[PBEsol] Ga₃P₂Sb (space group I4̄m2), +2.4% biaxial strain in the (001) plane: strain energy Es = 8.690 meV per atom, average of the two in-plane principal stresses (tension taken as positive) = 2.566 GPa
[PBEsol] Pb₃GeSSe₃ (space group Cm): bulk modulus B = 45 GPa
[PBEsol] TiV2TaSi4 (space group Pmm2): min. optical phonon freq. at Γ (imag. as negative) = 129.5 cm⁻¹, λe-ph = 0.394, electronic MFP λe (T = 300 K) = 6.895 nm
[MACE-MPA-0 (machine-learned potential)] CuAsS (space group P3̄m1), -0.8% biaxial strain in the (10-10) plane: min. optical phonon freq. at Γ (imag. as negative) = 46.85 cm⁻¹
[r2SCAN] BaGaAlS4 (space group P4/nbm): unit-cell parameter a = 7.815 Å, cell length c = 5.951 Å, D_calc = 3.310 g/cc, mean nearest-neighbour (NN) spacing = 2.413 Å, mean separation ⟨d⟩ between sulfur and its 2 closest neighbors = 2.277 Å
[TPSSh] VCu₃S₃Te (space group R3m): volume = 21 Å³ per atom
[r2SCAN] BiMn₂ (space group P4/nmm) (remark: not the ground state): min. optical phonon freq. at Γ (imag. as negative) = 54.83 cm⁻¹
[HSE06] Ge₃Si₂C (space group P3m1), -1% biaxial strain in the (10-10) plane: density of states N(E) averaged over approximately EF ± 0.2 eV = 0.037 states/eV per atom, strain energy Es = 2.603 meV per atom, average of the two in-plane principal stresses (tension taken as positive) = -2.325 GPa
[MACE-MPA-0 (machine-learned potential)] AlVSc₂N (space group P4/mmm): bulk modulus B = 120 GPa
[PBEsol] Mn₂CaO₅ (space group Pmmn): volume = 11 Å³ per atom
[revTPSS] Ba2CaMoO6 (space group C2/m): calculated minimum direct energy gap = 2.347 eV
[PBEsol] SnSc₂ (space group P6₃/mmc), on the lattice of Ti2Sn: ρλ figure of merit for c-axis transport = 5.029 10⁻¹⁶ Ω m²